ωB97M-V//ωB97X-D3(BJ) predicts that the gas-phase dissociation CuCl(thf)⁺ → Cu(thf) + Cl⁺ (thf: tetrahydrofuran) (remark: not checked against measurements; the double hybrid and the other functionals disagree) has a ΔE_diss(0 K) of 9.41 eV.
CCSD(T)//ωB97X-D3(BJ) predicts that the gas-phase reaction e + SiHCl3 → SiCl3 + H⁺ + 2e (remark: not checked against measurements) has a thermochemical threshold E_th(0 K) of 17.54 eV.
r2SCAN predicts that As replacing N in AlN (neutral charge state) has a minimum principal value of the onsite force-constant tensor Φ_ii of the arsenic atom of 22.4 eV/Å², an As self-force constant in the principal direction of intermediate stiffness of 23.5 eV/Å² and an on-site force constant of As along the stiffest direction of 23.5 eV/Å².
r2SCAN gives interstitial H in ZrSi2 (space group Cmcm) (under 1 bar of H2, if no compound forms) (remark: not checked against measurements) a log10 of the equilibrium concentration of dissolved H in atoms per host atom at 100 °C of -16.7, a log10 of the equilibrium concentration of dissolved H in atoms per host atom at 400 °C of -10.7 and a log10 of the equilibrium concentration of dissolved H in atoms per host atom at 800 °C of -7.9.